Computed values

* a-In–Ga–Zn–O with cation ratio In:Ga:Zn = 3:1:2, O atom (bonded to 2 In and 1 Zn; 3.80 Å from the defect) at an O vacancy holding one H (charge +1; as H on metal; the missing O was bonded to 3 In and 1 Zn; nearest metals Zn at 1.7 Å, In at 2.2 Å, In at 2.5 Å, In at 2.6 Å and In at 3.4 Å): r2SCAN meta-GGA (remark: not checked against measurements; a learned potential made the glass; includes a lasting rearrangement of the glass; without the cell's charged background, about 0.2 eV higher per unit of positive charge; with the core hole its sign may differ) initial-state O 1s core-level binding energy shift relative to the O average in the defect-free film 0.36 eV, initial-state chemical shift of the O 1s XPS binding energy from the same atom's defect-free value 0.10 eV
* InGaZnO4 in a low-density amorphous state at 4.75 g/cm³, O atom (bonded to 3 In; 3.22 Å from the defect) at interstitial H (charge +1; as a hydroxyl; nearest metals In at 2.8 Å, In at 2.8 Å, Ga at 2.8 Å, In at 2.9 Å and Ga at 2.9 Å): r2SCAN meta-GGA (remark: not checked against measurements; a learned potential made the glass; without the cell's charged background, about 0.2 eV higher per unit of positive charge; with the core hole its sign may differ) initial-state O 1s core-level binding energy shift relative to the O average in the defect-free film -0.07 eV, initial-state chemical shift of the O 1s XPS binding energy from the same atom's defect-free value 0.20 eV